Calculated properties

With r2SCAN+rVV10, we obtain for a Li-for-Ag substitution in LaYAgZn (F-43m) (1-in-8 replacement) (remark: doubtful: it includes the strain energy of another functional's geometry) a substitution energy of 0.57 eV.
Calculations on Ni2AuIn2(100) surface (P4/mbm) (13.7 Å slab) with HSE06 yield a calculated band gap of 0.00 eV.
With LDA, we obtain for TiRh5Zn2(100) surface (I4/mmm) (9.8 Å slab) (remark: doubtful: it includes the strain energy of another functional's geometry) a surface energy of 2.74 J/m2.
Calculations on a sheet of LaH2I (P-3m1) (1L nanosheet) with PBEsol+D3 yield an electron affinity of 3.71 eV.
With AM05, we obtain for BaPt2Au3 (P6/mmm) a density of states within about 0.4 eV of the Fermi level of 0.441 states/eV per atom.
With WC, we obtain for a neutral Cs vacancy in Cs2NiCl5 (I4mm) (periodic cell with 32 atoms) a net spin moment of the cell of 3 μB and a largest spin moment on one atom of 0.590 μB.
Calculations on WMoCr (P3m1) with r2SCAN yield a formation energy of 0.14 eV/atom.
Calculations on LaYO2(10-10) surface (R-3m) (11.0 Å slab) with r2SCAN yield a work function of 2.63 eV.
With rev-vdW-DF2, we obtain for ZrTi2Sn2Se10 (C2/m) a volume of 24.4 Å³/atom.
Calculations on TaWMo2 (P4/mmm) with PET-MAD-S 1.6 (machine-learned potential) yield a volume of 16.3 Å³/atom.
With HSE06, we obtain for neutral interstitial Sn in CaLaInSn (F-43m) (periodic cell with 32 atoms) a density of states within about 0.4 eV of the Fermi level of 0.505 states/eV per atom.
With BLYP, we obtain for the (110) surface of La2IrPd (P4/mmm) (10.1 Å film) (remark: doubtful: it includes the strain energy of another functional's geometry) a surface energy of 0.65 J/m2.
Calculations on BaIrRhGa5 (C2/m) with r2SCAN yield a formation energy of -0.58 eV/atom.
Calculations on a Cr-for-Pt substitution in CuPtF6 (P-1) (1-in-6 replacement) with SOGGA11-X (remark: doubtful) yield a calculated widest gap near the Fermi level of 4.957 eV.
Calculations on a sheet of Ta2W2O11 (R-3m) (1L nanosheet) with HISS yield a calculated smallest direct gap of 5.226 eV.
Calculations on a neutral Sb-on-Cu antisite in Ti5CuSb2 (C2/c) (relative to the pure elements, supercell of 32 atoms) with PET-MAD-S 1.6 (machine-learned potential) yield a formation energy of -1.84 eV.